Na2TiBr6 (sodium titanium bromide) in No. 148, (0001) slab by r2SCAN+D3 → semi-local DFT ionization potential (IP) 7.31 eV, electron affinity χ from a semilocal functional 5.53 eV
RbPd4S2 in P42/mnm by DFT-r2SCAN → mass density 7.42 g/cc, energy relative to competing phases 126 meV/atom, cohesive energy Ec 3.72 eV atom⁻¹, DOS at EF 0.59 per eV per atom
Bi2CdO4 in I41/amd by DFT-r2SCAN → shear modulus 20 GPa, modulus of elasticity 50 GPa
M'-TaYO4, substitutional Cu on the Y site by the study of a defect (r2SCAN, along one configuration coordinate) → defect emission linewidth (FWHM) at T = 300 K 0.58 eV, Huang-Rhys factor of the defect 9.9
TiNbB4 (titanium niobium boride) in No. 191 by DFT-r2SCAN → theoretical bandgap energy 0.00 eV
Ti7TcO40S8 in No. 1 by DFT-HSE06 → theoretical bandgap energy 3.05 eV
ZrMnGe in P-62m by DFT-r2SCAN → theoretical bandgap energy 0.00 eV
GaMg2PN4 in No. 7, against: CdTe by G0W0@r2SCAN → theoretical Eg^QP (G₀W₀) 5.48 eV
TiNbMo in Fmm2 by DFT-r2SCAN → mass density 7.81 g/cc, energy relative to competing phases 71 meV/atom, DOS at EF 1.19 per eV per atom
CsCl-type CdO, (210) slab by DFT-r2SCAN (remark: perhaps lowered by a distortion) → surface energy 0.73 J m⁻²; vs observed: CdO (Fm-3m): mean surface energy 0.5 J/m² (rough surface enthalpy from heat of dissolution of powder, heat of solution calorimetry)
Ba2AuZn3 in Cm, neutral Zn vacancy, Zn-rich by DFT-r2SCAN → formation enthalpy 0.31 eV
Ag3InF6 (silver indium fluoride) in No. 14 by DFT-r2SCAN → formation energy from the elements -1.83 eV atom⁻¹
Pr2W2O9 (praseodymium tungsten oxide) in No. 14 by DFT-HSE06 → mass density 7.76 g/cc, energy relative to competing phases -5 meV/atom; vs observed: density 7690 kg/m³
SrAu6 in I4/mmm, (110) surface by DFT-r2SCAN → energy of adsorption of COOH (r²SCAN meta-GGA) -1.36 eV, energy of adsorption of HCOO (r²SCAN meta-GGA) -2.25 eV, ΔEad(COOH) − ΔEad(HCOO) from DFT with r²SCAN 0.894 eV
NdNi2Sb2 (neodymium nickel antimonide) in No. 129 by DFT-r2SCAN → cell volume per atom 19.8 Å^3/atom
intermetallic Pd2Au3In3 in No. 189, (10-11) slab by RPBE → surface energy 0.55 J m⁻²